DFT results

Within DFT-PBEsol, the (11-20) surface plane of merenskyite (PdTe2) (8.1 Å thick) is found to have a surface formation energy of 0.75 J/m^2.
Within PBEsol+U, Zn4CaSrP4 (#12) is found to have a calculated bandgap energy of 0.82 eV.
SnGeSi2C4 (#6) was studied in DFT-PBEsol, where its lattice constant a equals 5.626 angstrom, its unit-cell edge length b equals 3.242 angstrom and its length of lattice vector c equals 5.633 angstrom.
Na2H8AsPO10 (#6) was studied in DFT-PBEsol, where its energy relative to the composition-weighted average of NaH4AsO5 and NaH4PO5 in their P21/m forms equals 0.718 meV per atom.
Within DFT-PBEsol, InYO3 (#155) is found to have a me* of 0.32 m₀.
The (010) surface plane of Ga2InN3 (#44) (5.0 Å thick) was studied in DFT-PBE, where its ionisation energy equals 5.81 eV.
A Bi substitutional on Sn (next to 6 Te) in Sn2GeSeTe2 (#156) (on 1 of 8 sublattice sites) was studied in DFT-PBEsol, where its lattice constant a equals 4.264 angstrom, its length of lattice vector c equals 10.71 angstrom, its average distance from the dopant site to its 6 nearest neighbors equals 3.169 angstrom and its atomic volume change ΔΩ/Ω0 equals 0.614 %.
A neutral Sn vacancy (next to 6 Se) in Cd2Sn2SSe3 (R3m) (32-atom cell, from the pure elements) was studied in PET-MAD-S 1.6 (machine-learned potential), where its E_form equals 0.84 eV.
Within MEAM (force field), the (111) surface plane of Mn (#225) (10.1 Å thick) is found to have a surface formation energy of 1.33 J/m^2.
A neutral missing Te atom (site 2 of 5) in BiSb3SeTe5 (#8) (30-atom cell, chemical potentials of the pure elements) was studied in r²SCAN+rVV10 (remark: doubtful: it includes the strain energy of another functional's geometry), where its E_form equals 1.58 eV.
gray selenium (Se) was studied in r²SCAN+D3(BJ) (remark: doubtful: it relaxed to a cell whose proportions differ from the given one's by over 8%), where its me* equals 0.22 m₀.
Within PBE+D3(BJ), the (0001) surface plane of hcp La (#194) (18.2 Å thick) is found to have an electron work function of 3.19 eV. Experimentally, La (phase not stated) has a work function of 3.3 eV (thermionic).